Calculated properties

Compound  Symmetry  System  Functional  Result  observed
Y₅Sr₂As₄  P3̄m1  -  PBEsol, from the elastic constants  longitudinal sound speed of a polycrystal 3.67 km/s; shear sound speed of a polycrystal 1.86 km/s; Debye temperature from the elastic constants 190 K  -
AuSe₂Cl  Cmcm  -  r2SCAN+rVV10  net moment 0.0 μB/atom  -
GaMo₂ScB₄  Pmmm  -  r2SCAN  density 6.90 g/cm³; cohesive energy 5.88 eV/atom; states at Fermi level 0.496 per eV per atom  -
scheelite yttrium orthophosphate  -  -  DD-r2SCANH with spin-orbit coupling  theoretical band gap 9.0 eV  YPO4 (I41/amd): band gap 8.1 eV
beta-LZC  C2/m  -  r2SCAN+rVV10  lowest optical vibration 91 cm⁻¹; highest vibration at Γ, with the longitudinal shift 399 cm⁻¹; total width of the hyperbolic ranges 156 cm⁻¹; lowest polar vibration 112 cm⁻¹  -
NaCaTi₂SiO₁₀P  C2  -  r2SCAN  bulk modulus 118 GPa  -
TiSCl  Pmmn  wavelength: 443, thickness: 10  r2SCAN, for the best-conducting or the mean polarisation  energy of the lowest plasmon for the best-conducting or the mean polarisation 1.85 eV  -
ScRbF₄  P4/mmm  -  r2SCAN  volume 18 Å³/atom  -